the aqueous cleavage of the Hf-N bond of Hf(NH2)3-NHHf(NH2)3 (a cluster model of a nitrogen-rich nitride of Hf) by acid hydrolysis with H3O⁺ (3 further explicit waters, etchant at 1 mol/L, hydrolysis) was studied in LC-ωPBE-D3(BJ)/SMD//B3LYP-D4 (remark: this method missed its lab check; the change with temperature is unreliable; the metal has fewer neighbors than in many solids, so may react far more easily than its film; the metal may hold too few waters; ωB97M-V's barriers on metals are below measured ones; forms with a further bridge, which can be much lower, were left out), where its log10 of the Eyring rate per bond in s⁻¹ (80 °C, 1 mol/L of etchant) equals 7.7 and its log10 of the Eyring rate per bond in s⁻¹ (160 °C, 1 mol/L of etchant) equals 9.0.

Within ωB97M-V/C-PCM//B3LYP-D4, the Cl2-induced oxidation in water of the Ge–Si linkage in a Ge(SiH3)(OH)2–SiH3 cluster representing SiGe (3 further explicit waters, etchant at 1 mol/L, one-step oxidation) (remark: this method missed its lab check; the change with temperature is unreliable; ωB97M-V's barriers for Ge and SiGe are far above those from measured etch rates) is found to have a log10 of the Eyring rate per bond in s⁻¹ (80 °C, 1 mol/L of etchant) of -0.7.

the aqueous cleavage of the Si-O bond of SiH2(OH)-OSiH3 (a cluster model of hydrogen silsesquioxane) by HF with H3O⁺ (3 further explicit waters, etchant at 1 mol/L, its parts already together, associative path) was studied in PBE0-D3(BJ)/SMD//B3LYP-D4 (remark: this method missed its lab check; the change with temperature is unreliable), where its log10 of the Eyring rate per bond in s⁻¹ (80 °C, 1 mol/L of preassociated etchant) equals 2.4.

Within r2SCAN-D4/SMD//B3LYP-D4, the aqueous oxidation of the Ge-H bond of Ge(SiH3)2(OH)-H (a cluster model of SiGe) by peracetic acid (3 further explicit waters, etchant at 1 mol/L, one-step oxidation) (remark: this method missed its lab check; the change with temperature is unreliable; B3LYP-D4 and ωB97M-V disagree, so the saddle may be misplaced; ωB97M-V's barriers for Ge and SiGe are far above those from measured etch rates) is found to have a log10 of the Eyring rate per bond in s⁻¹ (80 °C, 1 mol/L of etchant) of 2.5.

the aqueous oxidation of the Si-H bond of Si(OSiH3)(SiH3)(OH)-H (a cluster model of silicon with oxygen) by HO2⁻ (3 further explicit waters, etchant at 1 mol/L, multistep oxidation) was studied in ωB97M-V/C-PCM//B3LYP-D4 (remark: this method missed its lab check; the change with temperature is unreliable; probably too high, as this functional overestimates saddles with a long O-O bond), where its log10 of the Eyring rate per bond in s⁻¹ (80 °C, 1 mol/L of etchant) equals 4.0.

the aqueous oxidation of the Si-H bond of Si(SiH3)(PH2)(OH)-H (a cluster model of silicon with phosphorus) by HO2⁻ (3 further explicit waters, etchant at 1 mol/L, multistep oxidation) was studied in ωB97M-V/C-PCM//B3LYP-D4 (remark: this method missed its lab check; the change with temperature is unreliable; probably too high, as this functional overestimates saddles with a long O-O bond), where its log10 of the Eyring rate per bond in s⁻¹ (80 °C, 1 mol/L of etchant) equals 4.4.

Within LC-ωPBE-D3(BJ)/SMD//B3LYP-D4, the wet-etch step in which HF in water breaks the Ge-O bond of the GeO2 cluster model GeCl(OH)2-OGeH3 (3 further explicit waters, etchant at 1 mol/L, associative path) (remark: this method missed its lab check; the change with temperature is unreliable) is found to have a log10 of the Eyring rate per bond in s⁻¹ (80 °C, 1 mol/L of etchant) of 5.5.

the aqueous cleavage of the Sn-O bond of Sn(OH)3-OSi(OH)3 (a cluster model of a silicate of Sn) by acid hydrolysis with H3O⁺ (3 further explicit waters, etchant at 1 mol/L, hydrolysis) was studied in LC-ωPBE-D3(BJ)/SMD//B3LYP-D4 (remark: this method missed its lab check; the change with temperature is unreliable; the metal has fewer neighbors than in many solids, so may react far more easily than its film; the metal may hold too few waters; ωB97M-V's barriers on metals are below measured ones; forms with a further bridge, which can be much lower, were left out), where its log10 of the Eyring rate per bond in s⁻¹ (80 °C, 1 mol/L of etchant) equals 6.2 and its log10 of the Eyring rate per bond in s⁻¹ (160 °C, 1 mol/L of etchant) equals 7.3.

Within LC-ωPBE-D3(BJ)/SMD//B3LYP-D4, the wet-etch step in which aqueous H3PO4 breaks the Si-N bond of SiH2(NH2)-NHSiH3 (a cluster representing high-hydrogen-content nitride or polysilazane) (3 further explicit waters, etchant at 1 mol/L, associative path) (remark: this method missed its lab check; the change with temperature is unreliable; probably overstates the barrier, as another protonated group would leave first; ωB97M-V's Si-N barriers are far below those from measured etch rates) is found to have a log10 of the Eyring rate per bond in s⁻¹ (80 °C, 1 mol/L of etchant) of 7.9 and a log10 of the Eyring rate per bond in s⁻¹ (160 °C, 1 mol/L of etchant) of 8.8.

the aqueous cleavage of the Si-Cl bond of SiCl2(OH)-Cl by water (3 further explicit waters, in pure water, associative path) was studied in DLPNO-CCSD(T)/CBS//B3LYP-D4 plus ωB97M-V/SMD solvation (remark: this method missed its lab check; the change with temperature is unreliable), where its log10 of the Eyring rate per bond in s⁻¹ (80 °C, in pure water) equals 5.8 and its log10 of the Eyring rate per bond in s⁻¹ (160 °C, in pure water) equals 5.8.

the wet-etch step in which H2SO4 in water breaks the Si-O bond of the SiO2 cluster model Si(OH)3-OSiH3 (3 further explicit waters, etchant at 1 mol/L, its parts already together, associative path) was studied in ωB97M-V/C-PCM//B3LYP-D4 (remark: this method missed its lab check; the change with temperature is unreliable), where its log10 of the Eyring rate per bond in s⁻¹ (80 °C, 1 mol/L of preassociated etchant) equals 1.6 and its log10 of the Eyring rate per bond in s⁻¹ (160 °C, 1 mol/L of preassociated etchant) equals 1.8.

Si–Si bond rupture by H3PO4 in an aqueous medium for silicon modeled as SiH3-SiH3 (3 further explicit waters, etchant at 1 mol/L, direct path with no adduct) was studied in LC-ωPBE-D3(BJ)/SMD//B3LYP-D4 (remark: this method missed its lab check; the change with temperature is unreliable), where its log10 of the Eyring rate per bond in s⁻¹ (80 °C, 1 mol/L of etchant) equals -9.7 and its log10 of the Eyring rate per bond in s⁻¹ (160 °C, 1 mol/L of etchant) equals -7.2.

Within ωB97M-V/C-PCM//B3LYP-D4, Si–Ge hydrolysis (cluster: SiH2(OH)-Ge(GeH3)3, model for: SiGe, reagent and solvent: water) (3 further explicit waters, in pure water, direct path with no adduct) (remark: this method missed its lab check; the change with temperature is unreliable; ωB97M-V's barriers for Ge and SiGe are far above those from measured etch rates) is found to have a log10 of the Eyring rate per bond in s⁻¹ (80 °C, in pure water) of 2.6 and a log10 of the Eyring rate per bond in s⁻¹ (160 °C, in pure water) of 3.0.

Within ωB97M-V/C-PCM//B3LYP-D4, aqueous acid attack by H3O⁺ on cluster-modeled InP (In(OH)2(H2O)-PH2) with hydrolytic In-P bond rupture (3 further explicit waters, etchant at 1 mol/L, hydrolysis) (remark: this method missed its lab check; the change with temperature is unreliable; the metal has fewer neighbors than in many solids, so may react far more easily than its film; the metal may hold too few waters; ωB97M-V's barriers on metals are below measured ones) is found to have a log10 of the Eyring rate per bond in s⁻¹ (80 °C, 1 mol/L of etchant) of -3.1 and a log10 of the Eyring rate per bond in s⁻¹ (160 °C, 1 mol/L of etchant) of -0.1.

the reaction in which H2O2 oxidizes the Si-Si bond of the silicon model cluster SiH2(OH)-SiH(SiH3)2 in water (3 further explicit waters, etchant at 1 mol/L, multistep oxidation) was studied in ωB97M-V/C-PCM//B3LYP-D4 (remark: this method missed its lab check; the change with temperature is unreliable), where its log10 of the Eyring rate per bond in s⁻¹ (80 °C, 1 mol/L of etchant) equals -2.2.

the aqueous cleavage of the Si-O bond of Si(OH)3-OSi(OH)3 (a cluster model of SiO2) by water (helped by NH4⁺) (3 further explicit waters, etchant at 1 mol/L, associative path) was studied in r2SCAN-D4/SMD//B3LYP-D4 (remark: this method missed its lab check; the change with temperature is unreliable), where its log10 of the Eyring rate per bond in s⁻¹ (80 °C, 1 mol/L of etchant) equals 0.5.

HF2⁻-mediated Ti–O bond cleavage in the Ti(OH)3-OSi(OH)3 cluster model of titanium silicate in aqueous solution (3 further explicit waters, etchant at 1 mol/L, a path on which the metal first binds the new group) was studied in LC-ωPBE-D3(BJ)/SMD//B3LYP-D4 (remark: this method missed its lab check; the change with temperature is unreliable; the metal has fewer neighbors than in many solids, so may react far more easily than its film; the metal may hold too few waters; ωB97M-V's barriers on metals are below measured ones; forms with a further bridge, which can be much lower, were left out), where its log10 of the Eyring rate per bond in s⁻¹ (80 °C, 1 mol/L of etchant) equals 5.3.

Ti–N bond cleavage in Ti(OH)3-NHTi(OH)3 (a cluster model of an oxidized titanium nitride surface) by H2PO4⁻ in aqueous solution (3 further explicit waters, etchant at 1 mol/L, a path on which the metal first binds the new group) was studied in LC-ωPBE-D3(BJ)/SMD//B3LYP-D4 (remark: this method missed its lab check; the change with temperature is unreliable; the metal has fewer neighbors than in many solids, so may react far more easily than its film; the metal may hold too few waters; ωB97M-V's barriers on metals are below measured ones; forms with a further bridge, which can be much lower, were left out), where its log10 of the Eyring rate per bond in s⁻¹ (80 °C, 1 mol/L of etchant) equals 7.0 and its log10 of the Eyring rate per bond in s⁻¹ (160 °C, 1 mol/L of etchant) equals 8.3.

hydrolytic Si–N scission by the acid H3O⁺(aq) in a Si(NH2)2(OH)-N(SiH3)2 cluster representing silicon nitride (3 further explicit waters, etchant at 1 mol/L, associative path) was studied in LC-ωPBE-D3(BJ)/SMD//B3LYP-D4 (remark: this method missed its lab check; the change with temperature is unreliable; probably overstates the barrier, as another protonated group would leave first; ωB97M-V's Si-N barriers are far below those from measured etch rates), where its log10 of the Eyring rate per bond in s⁻¹ (80 °C, 1 mol/L of etchant) equals 2.5 and its log10 of the Eyring rate per bond in s⁻¹ (160 °C, 1 mol/L of etchant) equals 4.0.

the aqueous oxidation of the Si-H bond of SiH3-H by HO2⁻ (3 further explicit waters, etchant at 1 mol/L, multistep oxidation) was studied in DLPNO-CCSD(T)/CBS//B3LYP-D4 plus ωB97M-V/SMD solvation (remark: this method missed its lab check; the change with temperature is unreliable), where its log10 of the Eyring rate per bond in s⁻¹ (80 °C, 1 mol/L of etchant) equals 1.4.

Within r2SCAN-D4/SMD//B3LYP-D4, Si–Si scission by aqueous N(CH3)4⁺/OH⁻ in Si(SiH3)2(OH)-SiH3 (Si cluster model) (3 further explicit waters, etchant at 1 mol/L, its parts already together, associative path) (remark: this method missed its lab check; the change with temperature is unreliable) is found to have a log10 of the Eyring rate per bond in s⁻¹ (80 °C, 1 mol/L of preassociated etchant) of 4.6.

Within LC-ωPBE-D3(BJ)/SMD//B3LYP-D4, the wet-chemical step in which aqueous OH⁻ breaks the Si-Cl bond on post-halogen-etch silicon (modeled as the cluster SiH2(SiH3)-Cl) (3 further explicit waters, etchant at 1 mol/L, direct path with no adduct) (remark: this method missed its lab check; the change with temperature is unreliable; rough, as its top isn't a saddle) is found to have a log10 of the Eyring rate per bond in s⁻¹ (80 °C, 1 mol/L of etchant) of 7.1.

Si–O hydrolysis (cluster: Si(OH)3-OSiH3, model for: SiO2, reagent and solvent: water) (no further explicit waters, etchant at 1 mol/L, associative path) was studied in ωB97M-V/C-PCM//B3LYP-D4 (remark: this method missed its lab check; the change with temperature is unreliable), where its log10 of the Eyring rate per bond in s⁻¹ (80 °C, in pure water) equals -9.0 and its log10 of the Eyring rate per bond in s⁻¹ (160 °C, in pure water) equals -6.0.

the aqueous cleavage of the Si-N bond of Si(NH2)F2-N(SiH3)2 (a cluster model of silicon nitride) by HF2⁻ (3 further explicit waters, etchant at 1 mol/L, associative path) was studied in ωB97M-V/C-PCM//B3LYP-D4 (remark: this method missed its lab check; the change with temperature is unreliable; probably overstates the barrier, as another protonated group would leave first; ωB97M-V's Si-N barriers are far below those from measured etch rates), where its log10 of the Eyring rate per bond in s⁻¹ (80 °C, 1 mol/L of etchant) equals 2.8.